Compound & Space group & System & Theory & Result \\
\hline
Sr2AlTaO6 & P4/mmm & - & PBEsol & mean electron effective mass 0.40 m_e \\
hexagonal Pb$_{2}$Ag$_{2}$ZrCa & P-62m, no. 189 & at 2 gigapascals & PBE & lattice constant a 7.282 Å; lattice constant c 9.257 Å; density 8.923 g/cm³; mean distance to the nearest neighbour 2.935 Å; shortest distance from Pb to its first shell of neighbours 2.835 Å; longest distance from Pb to its first shell of neighbours 3.247 Å \\
hexagonal Ni$_{12}$Tb$_{2}$P$_{7}$ & P-6, no. 174 & - & PBE & volume 12 Å³/atom \\
tetragonal PdIr$_{2}$ & I4/mmm, no. 139 & uniaxial ε_[001] = -4.5%, ε$_{⊥}$ = 0 & SCAN & density of states within about 0.2 eV of the Fermi level 0.960 states/eV per atom; energy relative to the unstrained cell 42.03 meV/atom; uniaxial stress, positive in tension -22.96 GPa \\